Relaxed structures from a DFT study of the reaction AlI3* → AlI2* + I* on Al-terminated θ-CuAl2(001) precovered with 2.2 hfac per nm²

They can include metastable forms and reference structures, such as a clean host or a free molecule. Learned potentials proposed many of the starting structures, and made any amorphous part.

A slab (Al80C20Cu30F24H4O8), relaxed in rev-vdW-DF2 with the first 60 atoms held:
166
Lattice="13.5152 0 0 0 13.5152 0 0 0 27.5" pbc="T T F"
Al 2.275 0.068 6
Al 5.474 0.428 6
Al 13.447 2.275 6
Al 3.131 2.635 6
Al 7.681 2.771 6
Al 10.88 3.131 6
Al 5.338 4.978 6
Al 8.537 5.338 6
Al 13.087 5.474 6
Al 2.771 5.834 6
Al 10.744 7.681 6
Al 0.428 8.041 6
Al 4.978 8.177 6
Al 8.177 8.537 6
Al 2.635 10.384 6
Al 5.834 10.744 6
Al 10.384 10.88 6
Al 0.068 11.24 6
Al 8.041 13.087 6
Al 11.24 13.447 6
Cu 0 0 7.218
Cu 9.461 1.352 7.218
Cu 5.406 2.703 7.218
Cu 1.352 4.055 7.218
Cu 10.812 5.406 7.218
Cu 6.758 6.758 7.218
Cu 2.703 8.109 7.218
Cu 12.164 9.461 7.218
Cu 8.109 10.812 7.218
Cu 4.055 12.164 7.218
Al 3.987 0.924 8.435
Al 7.186 1.284 8.435
Al 11.736 1.419 8.435
Al 1.419 1.779 8.435
Al 9.393 3.627 8.435
Al 12.591 3.987 8.435
Al 3.627 4.122 8.435
Al 6.826 4.482 8.435
Al 1.284 6.33 8.435
Al 4.482 6.69 8.435
Al 9.033 6.826 8.435
Al 12.232 7.186 8.435
Al 6.69 9.033 8.435
Al 9.889 9.393 8.435
Al 0.924 9.529 8.435
Al 4.122 9.889 8.435
Al 12.096 11.736 8.435
Al 1.779 12.096 8.435
Al 6.33 12.232 8.435
Al 9.529 12.591 8.435
Cu 0 0 9.653
Cu 9.461 1.352 9.653
Cu 5.406 2.703 9.653
Cu 1.352 4.055 9.653
Cu 10.812 5.406 9.653
Cu 6.758 6.758 9.653
Cu 2.703 8.109 9.653
Cu 12.164 9.461 9.653
Cu 8.109 10.812 9.653
Cu 4.055 12.164 9.653
Al 5.51 0.449 10.727
Al 10.964 3.12 10.713
Al 8.024 13.132 10.716
Al 3.129 2.578 10.832
Al 2.831 5.82 10.766
Al 0.377 8.026 10.846
Al 4.989 8.194 10.8
Al 8.207 8.545 10.791
Al 2.592 10.423 10.769
Al 5.821 10.729 10.825
Al 11.251 13.413 10.847
Al 2.27 0.044 10.935
Al 0.009 2.262 10.872
Al 7.705 2.781 10.912
Al 5.417 4.973 10.877
Al 8.553 5.326 10.878
Al 13.077 5.463 10.909
Al 10.753 7.696 10.865
Al 10.385 10.878 10.889
Al 0.022 11.279 10.889
Cu 9.518 1.383 12.103
Cu 10.822 5.455 12.112
Cu 2.651 8.131 12.11
Cu 8.078 10.868 12.063
Cu 4.105 12.196 12.089
Cu 0.051 0.012 12.186
Cu 5.485 2.747 12.156
Cu 1.355 4.053 12.17
Cu 6.8 6.749 12.162
Cu 12.152 9.535 12.174
Al 6.424 12.487 12.925
Al 11.83 1.656 12.992
Al 3.675 4.272 13.007
Al 1.034 9.76 13.026
Al 4.151 0.953 13.066
Al 9.611 3.631 13.122
Al 1.236 6.392 13.064
Al 4.453 6.793 13.092
Al 9.068 7.051 13.148
Al 6.685 9.063 13.112
Al 4.14 9.902 13.092
Al 9.428 12.675 13.052
Al 9.776 9.616 13.322
Al 7.322 1.398 13.39
Al 1.243 1.921 13.444
Al 12.62 4.165 13.429
Al 11.859 7.442 13.38
Al 12.353 11.811 13.45
Al 2.002 12.186 13.445
Al 6.652 4.667 13.451
O 2.778 1.188 14.308
O 8.16 3.882 14.297
O 13.302 6.717 14.28
O 10.656 12.034 14.308
O 10.565 7.196 14.72
O 0.224 1.964 14.939
C 7.775 2.639 15.031
O 5.684 4.794 14.97
C 10.221 10.786 15.01
O 13.191 11.287 14.958
C 13.016 5.476 15.067
C 2.455 13.462 15.074
F 1.881 5.565 15.214
F 10.151 2.551 15.283
F 8.173 12.005 15.32
F 4.854 13.377 15.263
C 10.753 6.347 15.775
C 12.588 10.446 15.816
C 0.358 1.048 15.92
C 8.949 2.281 15.931
C 6.603 2.802 15.921
C 5.715 3.81 15.883
C 11.825 5.559 15.941
C 11.271 10.174 15.855
C 9.062 11.147 15.934
C 3.667 13.123 15.939
C 1.32 0.117 16.001
C 0.716 5.361 15.976
F 1.031 9.127 16.014
F 3.411 3.404 16.178
F 8.418 6.238 16.169
F 11.628 0.434 16.304
F 8.935 0.976 16.252
F 8.365 10.04 16.28
F 3.674 11.815 16.277
F 0.821 4.177 16.575
H 10.913 9.451 16.588
H 6.493 2.038 16.694
C 0.052 9.769 16.741
C 4.54 3.844 16.828
H 11.846 4.905 16.816
C 9.632 6.426 16.778
H 1.27 12.911 16.816
C 12.72 1.021 16.891
F 0.766 6.313 16.93
F 3.763 0.321 17.08
F 9.014 2.98 17.081
F 9.43 11.765 17.076
F 12.331 2.266 17.265
F 4.275 5.096 17.26
F 9.574 7.659 17.351
F 12.994 8.854 17.543
F 0.704 10.663 17.529
F 9.747 5.525 17.765
F 4.705 3.052 17.906
F 12.988 0.317 18.008
